PET-OMAD-S (machine-learned potential) gives defect chalcopyrite CdAl2Te4 (I-4) a heat of formation of -0.40 eV atom⁻¹.
LDA gives an ordered Mg0.5Zn0.5Te(11-20) slab (R3m) (t_film = 4.4 Å) a valence band maximum below the vacuum level of 5.88 eV.
WC gives BaSrCoNiO5 (Pmmm) a calculated electronic band gap of 0.00 eV.
PBE predicts that a ZrP2(010) slab (Pnma) (t_film = 5.3 Å) has a valence band maximum below the vacuum level of 4.19 eV.
PET-MAD-S 1.6 (machine-learned potential) predicts that Sb substituting for Ge (next to 4 Si) in SiGe (P3m1) (1 in 16) has an energy of substitution of 0.73 eV.
PBEsol gives a Cs2TiPCl(11-20) slab (P-6m2) (t_film = 4.3 Å) a net magnetization of 0.40 μB per atom.
LDA gives an atomically thin sheet of HfZr2Se6 (R-3) (thickness of 2 layers) a calculated electronic band gap of 0.22 eV.
LDA predicts that MoSeTe (Cm) has a calculated max. energy gap near EF of 0.634 eV and a calculated HOMO-LUMO energy gap ΔEHL of 0.634 eV.
PBE predicts that the (0001) surface of NaMo3Se3 (P63/m) (9.0 Å film) has a valence band maximum below the vacuum level of 4.47 eV.
PBEsol gives ordered Hf0.5Ti0.5O2 (P321) a calculated electronic band gap of 3.55 eV. In the lab, Hf0.5Ti0.5O2 (orthorhombic, Pbcn) shows an optical gap of 3.42 eV (film, as deposited, indirect allowed transition, XPS Hf:Ti 0.48:0.52, optical absorption).
PBEsol gives the (001) surface of HfZrO4 (P21/c) (8.0 Å film) an E_surf of 1.54 J m-2.
PBE predicts that a B1 InN(001) slab (t_film = 7.0 Å) (remark: doubtful) has a workfunction of 4.24 eV.
PBEsol gives a B20 NiSi(001) slab (t_film = 11.3 Å) a workfunction of 4.88 eV. Measurements on NiSi (Pnma) find a work function of 4.82 eV.
MACE-MPA-0 (machine-learned potential) predicts that neutral Vac_In in ordered Sc0.5In0.5N (P3m1) (biaxially strained by -2% in the (0001) plane, supercell of 36 atoms, pure-element chemical potentials) has a defect formation enthalpy ΔHf of 3.30 eV.
PET-OMat-S (machine-learned potential) predicts that a Mg3SSeTe(11-20) slab (P3m1) (t_film = 4.2 Å) has an E_surf of 0.30 J m-2.
LDA predicts that a rutile GeO2(100) slab (P4_2/mnm) (t_film = 8.9 Å) has a CBM depth below vacuum of 6.54 eV.
PBE gives a PtIrGeSi(100) slab (Pmn2_1) (t_film = 5.4 Å) a workfunction of 4.82 eV.
RPBE gives Ga_Sn in ordered Sn0.25Si0.25Ge0.5 (R3m) (1-in-7 replacement) (remark: doubtful: it includes the strain energy of another functional's geometry) an energy of substitution of -0.20 eV.
rev-vdW-DF2 predicts that a neutral Mo vacancy (site 1 of 3) in WMo3Te8 (Pmm2) (24-atom cell, from the pure elements) has a defect formation enthalpy ΔHf of 2.94 eV.
PBE+D3 gives a neutral Li interstitial in In2AlGaO6 (R3) (40-atom cell, from the pure elements) (remark: doubtful: it includes the strain energy of another functional's geometry) a defect formation enthalpy ΔHf of -0.39 eV.
PBEsol predicts that Mg3Zn3S2Se3Te (Pm) has an electron effective mass of 0.16 m_e.
PBE+U predicts that an ordered SrZr0.5Ti0.5O3(100) slab (I4/m) (t_film = 5.6 Å) has a CBM depth below vacuum of 1.14 eV.
r²SCAN gives Ba_La in LaPd2Ge2 (I4/mmm) (1-in-5 replacement) an a-axis length of 4.425 Å, a unit-cell parameter c of 10.12 Å, an average distance from the dopant site to its 16 nearest neighbors of 3.398 Å and a per-atom volume change ΔV/V0 of 1.762 %.
PET-MAD-S 1.6 (machine-learned potential) gives In3Ga2P3As2 (Cm) a θD from elastic constants of 303.6 K.
LAK gives ordered AlAs0.75P0.25 (P-43m) a heat of formation of -0.62 eV atom⁻¹.
PBE gives CdInGaSe4 (I-4) (remark: doubtful) a static k value of 11.3.
LDA predicts that a B2 NiAl(110) slab (t_film = 10.0 Å) has a calculated electronic band gap of 0.00 eV. Measurements on bulk NiAl (CsCl structure, Pm-3m) find a band gap of 0 eV (metallic, no gap).
PBEsol predicts that CsSbO3 (Pm-3m) has an a-axis length of 4.136 Å, a ρ of 7.103 g/cm³, an average nearest-neighbor distance of 2.239 Å and a mean Cs–neighbor distance (12 nearest neighbors) of 2.925 Å.
PBE gives an AuCu I(110) slab (t_film = 10.1 Å) an E_surf of 1.09 J m-2.
r²SCAN predicts that a Pb4SnS5(010) slab (Immm) (t_film = 11.6 Å) has a calculated Eg^dir of 1.484 eV.
PBE gives CuPt-ordered Ga2AsSb (R3m) an a-axis length of 4.240 Å, a unit-cell parameter c of 20.78 Å, a ρ of 5.175 g/cm³, an average nearest-neighbor distance of 2.549 Å and a min. internuclear distance of 2.498 Å.
PBE+rVV10L gives TiNbRu2 (P4/mmm) (biaxially strained by +1% in the (001) plane) (remark: doubtful) a density of states within about 0.4 eV of the Fermi energy of 0.834 states/eV per atom.